Formula	Space group	Case	Theory	Remark	Result
oxygen interstitial (O_i) in a-In-Ga-Zn-O with In:Ga:Zn = 3:1:2	-	site hosting a peroxide anion at net defect charge 0, cation–O distances 1.86 Å (Ga) and 2.27 Å (In) for one atom, 2.02 Å (Zn) and 2.32 Å (In) for the other	HISS	a learned potential made the glass; not checked against measurements, and a related check on crystals missed; one site in one model	charge-state transition level (−2/0) under the CBM 0.99 eV
O_i in a-InGaZnO4 (quench rate 270 K/ps)	-	site hosting a peroxo group at defect charge 0, one O having Zn neighbors at 1.94 and 1.98 Å, its partner Zn at 1.93 Å and In at 2.15 Å	HSE06	a learned potential made the glass; not checked against measurements, and a related check on crystals missed; the RPA puts such levels lower in energy; one site in one model; includes a lasting rearrangement of the glass	charge-state transition level (−2/0) under the CBM 0.85 eV
N_O in amorphous In-Ga-Zn-O (In:Ga:Zn = 5:1:3)	-	at an O position whose bonds measured 1.91 and 1.99 Å to Zn and 2.25 Å to In before the defect was introduced	HISS	a learned potential made the glass; not checked against measurements, and a related check on crystals missed; a single hole may be bound too weakly; one site in one model	charge-state transition level (0/+1) under the CBM 0.17 eV
an O vacancy in amorphous In-Ga-Zn oxide (In:Ga:Zn = 2:3:1)	-	mean over sites	HISS	a learned potential made the glass; not checked against measurements; some of its traps are shallow in r2SCAN, and may ionise in a larger cell	charge-state transition level (0/+2) under the CBM 0.23 eV; depth of the ε(+2/0) transition level below the CBM, after any downhill hop at each charge 0.11 eV
N_O in amorphous In-Ga-Zn-O (In:Ga:Zn = 2:1:3)	-	substituting an O whose pristine bonds were Ga 1.86 Å, Zn 1.95 Å, Ga 1.95 Å	HISS	a learned potential made the glass; not checked against measurements, and a related check on crystals missed; one site in one model	charge-state transition level (−1/+1) under the CBM 0.81 eV; charge-state transition level (−1/+1) referenced to the VBM 2.31 eV
Cl on O's site in amorphous In-Ga-Zn oxide (In:Ga:Zn = 5:1:6)	-	at an O site originally bonded to Ga at 1.82 Å, In at 2.13 Å, In at 2.19 Å	HSE06 (relaxed in HSE06)	a learned potential made the glass; not checked against measurements; one site in one model; the ion has left its site, so it's more like an interstitial near a neutral vacancy; includes a lasting rearrangement of the glass	charge-state transition level (−1/+1) under the CBM -1.17 eV
interstitial hydrogen in amorphous indium tin oxide (In:Sn = 5:1)	-	155-atom supercell, sample 4	r2SCAN	a learned potential made the glass; not checked against measurements; the RPA puts such levels lower in energy	depth of the (+1/-1) level below the conduction band edge with each charge state at its most stable site and only the hydride counted at -1 -1.40 eV
interstitial hydrogen in amorphous tin zinc oxide (Sn:Zn = 1:2)	-	average over sites	r2SCAN	a learned potential made the glass; not checked against measurements; the RPA puts such levels lower in energy; some of its traps are shallow in r2SCAN, and may ionise in a larger cell	charge-state transition level (−1/+1) under the CBM -0.73 eV; depth of the ε(+1/-1) transition level below the CBM, after any downhill hop at each charge -0.75 eV; (+1/-1) transition level below the conduction band minimum (only hydride configurations counted for charge -1) -1.02 eV
interstitial hydrogen in amorphous indium hafnium oxide (In:Hf = 5:1)	-	average over sites	r2SCAN	a learned potential made the glass; not checked against measurements; the RPA puts such levels lower in energy; some of its traps are shallow in r2SCAN, and may ionise in a larger cell	charge-state transition level (−1/+1) under the CBM -0.82 eV; depth of the ε(+1/-1) transition level below the CBM, after any downhill hop at each charge -0.79 eV
oxygen interstitial (O_i) in a-In-Ga-Zn-O with In:Ga:Zn = 2:1:2	-	site where it relaxes to a peroxide ion in the 0 charge state, with one O coordinated to Zn at 1.94 and 1.95 Å and the other to Ga at 1.90 Å and Zn at 2.10 Å	HSE06	a learned potential made the glass; not checked against measurements, and a related check on crystals missed; a single hole may be bound too weakly; one site in one model; includes a lasting rearrangement of the glass; a lower form of another sort isn't counted	charge-state transition level (−1/0) under the CBM 0.13 eV
2H-MoS2	P63/mmc	La on Mo's site	DD-RSH-CAM	not converged with the cell's size; less sure for a partly filled d or f shell; a charge may not be stable; this method missed its lab check	charge-state transition level (−3/−2) under the CBM 0.00 eV
H interstitial defect in amorphous SnO2	-	156-atom supercell, sample 5	HSE06 (relaxed in HSE06)	a learned potential made the glass; not checked against measurements; the RPA puts such levels lower in energy	depth of the (+1/-1) level below the conduction band edge with each charge state at its most stable site and only the hydride counted at -1 -1.27 eV; E_c − E(+1/-1), lowest-energy site for each charge state -0.63 eV